[GGA-PBE] C2HfSi [R3m]: lattice constant a = 3.310 Å, lattice constant c = 16.79 Å, density = 7.211 g/cm³, mean distance to the nearest neighbour = 1.976 Å
[GGA-PBE] Ruddlesden-Popper Ba2SnO4 [I4/mmm], -1.2% biaxial strain in the (001) plane: lattice constant a = 4.160 Å, lattice constant c = 13.52 Å, density = 6.494 g/cm³, mean distance to the nearest neighbour = 2.258 Å, shortest distance from Sn to its first shell of neighbours = 2.080 Å, longest distance from Sn to its first shell of neighbours = 2.099 Å [experiment: Ba2SnO4 (I4/mmm): density 6.4 g/cm³ (nanostructure, experimental, nanocrystalline powder, hydrostatic in toluene); unstrained Ba2SnO4 (I4/mmm): a = 4.13, c = 13.27 Å]
[GGA-PBE] Mg3O5Zn2 [C2/m], -0.8% biaxial strain in the (001) plane: lattice constant a = 9.974 Å, lattice constant b = 3.007 Å, lattice constant c = 7.425 Å, density = 4.838 g/cm³, mean distance to the nearest neighbour = 2.121 Å, shortest distance from Mg to its first shell of neighbours = 2.110 Å
[GGA-PBE] Hf2ZrTiO8 [P2], -0.8% uniaxial strain along [001]: lattice constant a = 5.595 Å, lattice constant b = 5.613 Å, lattice constant c = 5.874 Å, density = 6.344 g/cm³, mean distance to the nearest neighbour = 2.019 Å, shortest distance from O to its first shell of neighbours = 1.974 Å
[GGA-PBEsol] Cr2K3NaO8 [P-3m1]: lattice constant a = 5.823 Å, lattice constant c = 7.485 Å, density = 2.813 g/cm³, mean distance to the nearest neighbour = 1.915 Å, shortest distance from Cr to its first shell of neighbours = 1.627 Å, longest distance from Cr to its first shell of neighbours = 1.654 Å [experiment: a = 5.858, c = 7.523 Å, density 2.767 g/cm³ (hexagonal)]
[GGA-PBEsol] Al2PSb [R3m], +0.8% biaxial strain in the (0001) plane: lattice constant a = 4.139 Å, lattice constant c = 20.15 Å, density = 3.443 g/cm³, mean distance to the nearest neighbour = 2.456 Å, shortest distance from P to its first shell of neighbours = 2.373 Å, longest distance from P to its first shell of neighbours = 2.480 Å
[GGA-PBE] MnO4TiZn [Imma], +0.75% uniaxial strain along [001]: lattice constant a = 5.990 Å, lattice constant b = 5.996 Å, lattice constant c = 8.885 Å, density = 4.832 g/cm³, mean distance to the nearest neighbour = 2.013 Å, shortest distance from O to its first shell of neighbours = 1.993 Å
[GGA-PBEsol] Ni8CO [P4/mmm], no spin: lattice constant a = 3.698 Å, lattice constant c = 7.371 Å, density = 8.195 g/cm³, mean distance to the nearest neighbour = 1.977 Å
[GGA-PBEsol] NbW4MoC6 [P-6m2], -3% biaxial strain in the (0001) plane: lattice constant a = 2.829 Å, lattice constant c = 17.22 Å, density = 13.86 g/cm³, mean distance to the nearest neighbour = 2.160 Å, shortest distance from W to its first shell of neighbours = 2.138 Å, longest distance from W to its first shell of neighbours = 2.183 Å
[PBE+D3(BJ)] W2S3Te [Pmn21]: lattice constant a = 3.239 Å, lattice constant b = 5.571 Å, lattice constant c = 12.76 Å, density = 8.529 g/cm³, mean distance to the nearest neighbour = 2.458 Å
[GGA-PBEsol] I6PbSn, nanosheet: lattice constant a = 7.585 Å, mean distance to the nearest neighbour = 2.914 Å, height between the outermost atoms = 3.430 Å, shortest distance from Sn to its first shell of neighbours = 2.874 Å, longest distance from Sn to its first shell of neighbours = 2.878 Å
[GGA-PBEsol] Nb3Zr [Cmmm], +1.2% biaxial strain in the (001) plane: lattice constant a = 3.337 Å, lattice constant b = 4.836 Å, lattice constant c = 9.200 Å, density = 8.274 g/cm³, mean distance to the nearest neighbour = 2.785 Å, shortest distance from Zr to its first shell of neighbours = 2.938 Å
[PBE+D3(BJ)] Mo2S3Se [P3m1], +2.4% uniaxial strain along [1-100]: lattice constant a = 3.233 Å, lattice constant c = 12.19 Å, density = 5.607 g/cm³, mean distance to the nearest neighbour = 2.421 Å, shortest distance from S to its first shell of neighbours = 2.397 Å, longest distance from S to its first shell of neighbours = 2.427 Å
[r²SCAN] In2GaAlSb4 [P-4m2], +3% uniaxial strain along [001]: lattice constant a = 4.449 Å, lattice constant c = 13.11 Å, density = 5.206 g/cm³, mean distance to the nearest neighbour = 2.731 Å, shortest distance from Ga to its first shell of neighbours = 2.697 Å, longest distance from Ga to its first shell of neighbours = 2.697 Å
[r²SCAN] LaLuO6Sc2 [P-3m1], -0.5% biaxial strain in the (0001) plane: lattice constant a = 3.622 Å, lattice constant c = 12.39 Å, density = 5.897 g/cm³, mean distance to the nearest neighbour = 2.115 Å, shortest distance from Sc to its first shell of neighbours = 2.036 Å, longest distance from Sc to its first shell of neighbours = 2.091 Å
[r2SCAN+rVV10] Ge4STe3 [Pm], +1.5% biaxial strain in the (010) plane: lattice constant a = 4.375 Å, lattice constant b = 4.052 Å, lattice constant c = 12.08 Å, density = 5.496 g/cm³, mean distance to the nearest neighbour = 2.681 Å, shortest distance from S to its first shell of neighbours = 2.453 Å